Q: What does DFT (PBEsol) give for HfZrTiN3 (P3m1, No. 156) ((0001) in-plane biaxial strain of +0.5%)?
A: The density of states within about 0.2 eV of the Fermi level is 0.341 states/eV per atom, the energy relative to the unstrained cell is 0.727 meV/atom and the mean in-plane stress, positive in tension is 2.341 GPa.

Task: estimate the rev-vdW-DF2 result for WMo2 (Fmmm) (+2% biaxial strain in the (100) plane).
Answer: density of states within about 0.2 eV of the Fermi level 0.570 states/eV per atom, mean Fermi velocity 7.419 10⁵ m/s, energy relative to the unstrained cell 20.80 meV/atom and mean in-plane stress, positive in tension 10.32 GPa